AgHfSc4 (P4/mmm) by r²SCAN -> states at the Fermi level 1.22 per eV per atom
NaCuAlF6 (P-31c) by r²SCAN -> hole mass (in the ab plane) 21 m_e